Calculated properties

r2SCAN+U+rVV10 run on Tl2MnAuBr6 (P1) finished: magnetic polarization J = 0.16 T
r2SCAN run on Li₆Eu₅Sn₉ (Cmcm, No. 63) finished: magnetic polarization J = 0.16 T, spin polarization ratio at the Fermi level = -2 %
r2SCAN run on Ce₅Ru₃Al₂ (R3, No. 146) finished: magnetic polarization J = 0.23 T, spin polarization ratio at the Fermi level = 45 %
r2SCAN run on La₃GdN₄ (P1, No. 1) finished: magnetic polarization J = 0.57 T
r2SCAN run on VFe₄Pd₁₅ (P4/mmm, No. 123) finished: magnetic polarization J = 0.78 T, spin polarization ratio at the Fermi level = -17 %
r2SCAN run on Cu3ZnCr8Se16 (R3m) finished: magnetic polarization J = 0.45 T, spin polarization ratio at the Fermi level = 64 %
r2SCAN run on NaLaEuH₆ (P3, No. 143) finished: magnetic polarization J = 0.68 T
r2SCAN+rVV10 run on Cs₂NbI₂Cl₄ (I4/mmm, No. 139) finished: magnetic polarization J = 0.038 T
r2SCAN+rVV10 run on CsCuNpS3 (Cmcm) finished: magnetic polarization J = 0.23 T
r2SCAN run on Ba6IrAg (P-31c) finished: magnetic polarization J = 0.016 T, spin polarization ratio at the Fermi level = -7 %
r2SCAN+rVV10 run on TiNb₂Se₂S₄ (R3m, No. 160) finished: magnetic polarization J = 0.098 T, spin polarization ratio at the Fermi level = -75 %
r2SCAN+rVV10 run on Na₂PuBr₂Cl₄ (C2/m, No. 12) finished: magnetic polarization J = 0.18 T
r2SCAN+rVV10 run on Fr2Cu2Cl5 (Imma) finished: magnetic polarization J = 0.031 T, spin polarization ratio at the Fermi level = -70 %
r2SCAN+U run on Sr₃LaCr₂Mo₂O₁₂ (Pm, No. 6) finished: magnetic polarization J = 0.14 T
r2SCAN+rVV10 run on Na₃Ce₂ThTe₆ (C2/m, No. 12) finished: magnetic polarization J = 0.079 T, spin polarization ratio at the Fermi level = 73 %
r2SCAN run on Sr2HfIrO6 (C2/m) finished: magnetic polarization J = 0.090 T, spin polarization ratio at the Fermi level = -100 %
r2SCAN run on Pd₈Cu (I4/mmm, No. 139) finished: magnetic polarization J = 0.038 T, spin polarization ratio at the Fermi level = -1 %
r2SCAN run on Fe₄Pd₅Pt₂ (C2/m, No. 12) finished: magnetic polarization J = 1.14 T, spin polarization ratio at the Fermi level = -55 %
r2SCAN+U+rVV10 run on LiMn₂I₆ (P-31m, No. 162) finished: magnetic polarization J = 0.35 T, spin polarization ratio at the Fermi level = 100 %
r2SCAN+U run on Cs₃Li₂UBr₉ (P-3m1, No. 164) finished: magnetic polarization J = 0.044 T
r2SCAN run on Mn₃FePt₁₂ (P4/mmm, No. 123) finished: magnetic polarization J = 0.91 T, spin polarization ratio at the Fermi level = 24 %
r2SCAN run on Li₄Au₃F₁₂ (Im-3, No. 204) finished: magnetic polarization J = 0.051 T, spin polarization ratio at the Fermi level = 100 %
r2SCAN+rVV10 run on Cs₃La₂PuTe₆ (C2/m, No. 12) finished: magnetic polarization J = 0.12 T
r2SCAN+U run on Sr₃Fe₂HfO₉ (P-3m1, No. 164) finished: magnetic polarization J = 0.51 T, spin polarization ratio at the Fermi level = 100 %
r2SCAN+U run on V5P6O24Te (P1) finished: magnetic polarization J = 0.080 T, spin polarization ratio at the Fermi level = 100 %
r2SCAN+U run on Ni2MnRhO6 (R3) finished: magnetic polarization J = 0.72 T, spin polarization ratio at the Fermi level = 100 %
r2SCAN+U run on Mn₁₂O₅F₁₉ (P1, No. 1) finished: magnetic polarization J = 1.48 T, spin polarization ratio at the Fermi level = 100 %
r2SCAN run on Hf₂Ni₉Ga (P4/mmm, No. 123) finished: magnetic polarization J = 0.043 T, spin polarization ratio at the Fermi level = -75 %
r2SCAN run on BaSrCa₄ (F-43m, No. 216) finished: magnetic polarization J = 0.001 T, spin polarization ratio at the Fermi level = 26 %
r2SCAN run on Fe₂Pd₈Si (C2/m, No. 12) finished: magnetic polarization J = 0.60 T, spin polarization ratio at the Fermi level = -45 %
r2SCAN run on LiEu₃O₄ (Pnma, No. 62) finished: magnetic polarization J = 2.05 T, spin polarization ratio at the Fermi level = 100 %
r2SCAN+U run on InMoO₄ (Cmmm, No. 65) finished: magnetic polarization J = 0.16 T